Simulation summary

Fe3Co4Al (space group Im-3m), (321) surface by r²SCAN -> surface energy 2.89 J/m2
Sc2WRe3 (space group P63/mmc), (0001) surface plane by r²SCAN -> surface energy 2.70 J/m2
AcWN3 (space group R3m), (12-32) surface plane by r²SCAN (remark: may be polar) -> surface energy 1.60 J/m2
Pr2PdSn6 (space group Cmmm), (151) surface plane by r²SCAN -> surface energy 0.84 J/m2
Ba5Nb2O9(O2) (space group Cmcm), (001) surface by r²SCAN (remark: may be polar) -> surface energy 1.09 J/m2
CuV2O6 (space group Pbam), (010) surface by r²SCAN -> surface energy 0.35 J/m2
SnSe2 (space group Pnma), (100) surface plane by r2SCAN+rVV10 -> surface energy 0.33 J/m2
AcRh2Si2 (space group I4/mmm), (103) surface plane by r²SCAN -> surface energy 1.20 J/m2
TaNb2SnC2 (space group P63/mmc), (10-12) surface plane by r²SCAN -> surface energy 1.61 J/m2
ordered CsGaTe0.5Se1.5 (space group P1), (1-20) surface plane by r²SCAN -> surface energy 0.14 J/m2
CaCuO2 (space group P4/mmm), (201) surface by r²SCAN -> surface energy 1.27 J/m2
ZnTiN2 (space group P-4m2), (101) surface plane by r²SCAN -> surface energy 1.93 J/m2
Ba5Ru2O9I2 (space group R3m), (0001) surface plane by r2SCAN+rVV10 -> surface energy 0.12 J/m2
LaAl3C3 (space group P63/mmc), (0001) surface by r²SCAN -> surface energy 1.45 J/m2
ZrRuIrGa (space group Pmmm), (010) surface plane by r²SCAN -> surface energy 2.37 J/m2
MoGa2 (space group Cmcm), (131) surface plane by r²SCAN -> surface energy 1.82 J/m2
ThGe (space group P63/mmc), (0001) surface by r²SCAN -> surface energy 0.82 J/m2
Cs3K3Ge4O (space group P63mc), (21-31) surface by r²SCAN (remark: may be polar) -> surface energy 0.28 J/m2
CoRuP2 (space group P21), (010) surface, no spin by r²SCAN -> surface energy 1.90 J/m2
BaB2O4 (space group Aea2), (010) surface plane by r2SCAN+rVV10 -> surface energy 0.39 J/m2
Ba3AgIO7 (space group Cmcm), (021) surface plane by r²SCAN -> surface energy 0.61 J/m2
Cr3O5 (space group Cmcm), (023) surface plane by r2SCAN+rVV10 -> surface energy 1.42 J/m2
CoNiB2 (space group Amm2), (110) surface plane by r²SCAN -> surface energy 1.93 J/m2
ordered NaMg2In0.8Ga0.2Te4 (space group Pmn21), (110) surface plane by r2SCAN+rVV10 (remark: may be polar) -> surface energy 0.42 J/m2
GaBAs2 (space group I-42d), (116) surface plane by r²SCAN -> surface energy 1.01 J/m2
CuZn2InTe2Se2 (space group C2), (101) surface by r2SCAN+rVV10 -> surface energy 0.50 J/m2
C3F4 (space group Pbcn), (102) surface plane by r2SCAN+rVV10 -> surface energy 0.14 J/m2
Ag3PbZn4In(AsO4)6 (space group C2), (100) surface plane by r²SCAN (remark: perhaps lowered by a distortion) -> surface energy 0.90 J/m2
SrLaMg2O3F3 (space group Pmc21), (010) surface plane by r²SCAN -> surface energy 0.96 J/m2
Mg4Te3S (space group Pmm2), (101) surface by r2SCAN+rVV10 -> surface energy 0.62 J/m2
Ba2CaMoO6 (space group I4/m), (112) surface plane by r2SCAN+rVV10 (remark: perhaps lowered by a distortion) -> surface energy 1.19 J/m2
YNi3P3 (space group I4/mmm), (105) surface, no spin by GGA-PBEsol -> surface energy 1.27 J/m2